monoclinic lanthanum nickel oxide (La2Ni2O5) (C2/c, monoclinic) / optB88-vdW (remark: doubtful: the moment doesn't fit the electron count, so bands are partly filled on this k-mesh) / theoretical gap between filled and empty levels 0.000 eV